{"formula": "CrMn3", "sg": "P-4m2", "xc": "r²SCAN", "D(EF) [per eV per atom]": 0.50}
{"formula": "RhPtZn", "sg": "Pm", "xc": "r²SCAN", "D(EF) [per eV per atom]": 0.68}
{"formula": "Y4SiTeSe2", "sg": "P2/m", "xc": "r2SCAN+rVV10", "D(EF) [per eV per atom]": 0.33}
{"formula": "TiIrZn2", "sg": "Pmmn", "xc": "r²SCAN", "D(EF) [per eV per atom]": 0.40}
{"formula": "LaMgPdGa2", "sg": "Imm2", "xc": "r²SCAN", "D(EF) [per eV per atom]": 0.45}
{"formula": "Ta4FeSi3", "sg": "I4/mcm", "xc": "r²SCAN", "D(EF) [per eV per atom]": 0.35}
{"formula": "ZrMn6Sn4Ge2", "sg": "P6/mmm", "xc": "r²SCAN", "D(EF) [per eV per atom]": 0.80}
{"formula": "CoAu6Zn12", "sg": "R-3m", "xc": "r²SCAN", "D(EF) [per eV per atom]": 0.23}
{"formula": "Mg8InBi6", "sg": "R-3", "xc": "r2SCAN+rVV10", "D(EF) [per eV per atom]": 0.28}
{"formula": "Y2BiAs", "sg": "R-3m", "xc": "r2SCAN+rVV10", "D(EF) [per eV per atom]": 0.13}
{"formula": "La7Ni16", "sg": "I-42m", "xc": "r²SCAN", "D(EF) [per eV per atom]": 0.56}
{"formula": "ScTi2Se4", "sg": "C2/m", "xc": "r²SCAN", "D(EF) [per eV per atom]": 0.31}